Calculated properties

LiZn$_{4}$PBi$_{2}$ in P4/mmm | PET-OMat-S (machine-learned potential) | c$_{11}$: 32.85 GPa | c$_{12}$: 26.92 GPa | c$_{13}$: 17.63 GPa | c$_{33}$: 69.62 GPa | c$_{44}$: -8.86 GPa
Cu2GePSb in P4mm | PET-MAD-S 1.6 (machine-learned potential) | c$_{11}$: 101.8 GPa | c$_{12}$: 43.87 GPa | c$_{13}$: 32.66 GPa | c$_{33}$: 68.43 GPa | c$_{44}$: -14.09 GPa